{"compound": "Pu2Ni4GaSi3", "space_group": "P-4m2", "method": "r²SCAN", "average Bader volume of Pu [Å^3]": 19.1, "average Bader volume of Ni [Å^3]": 13.9, "average Bader volume of Ga [Å^3]": 13.6, "average Bader volume of Si [Å^3]": 14.7}
{"compound": "RhPd₂Au", "space_group": "R3̄m", "method": "r²SCAN", "magnitude of m_s(Rh) with SOC [Bohr magnetons]": 1.26, "magnitude of m_s(Pd) with SOC [Bohr magnetons]": 0.37, "total spin magnetization with SOC [μB per formula unit]": 1.95}
{"compound": "La4GePS2", "space_group": "P2/m", "method": "r²SCAN+rVV10", "principal EFG component V_zz at the Ge site [×10²¹ V/m²]": 0.75, "quadrupole asymmetry parameter for germanium": 0.10, "magnitude of the Ge quadrupole coupling constant [MHz]": 3.56, "highest Ge NQR frequency [MHz]": 0.593, "principal EFG component V_zz at the P site [×10²¹ V/m²]": 0.74, "quadrupole asymmetry parameter for phosphorus": 0.50}
{"compound": "MgGa2Se4", "space_group": "I-42m", "method": "r²SCAN+rVV10", "hydrostatic pressure coefficient of the energy gap [meV/GPa]": 54.8, "calculated dE_g/d ln V [eV]": -2.31, "calculated dE_g^dir/d ln V [eV]": -2.18, "bulk modulus under hydrostatic loading [GPa]": 42.2}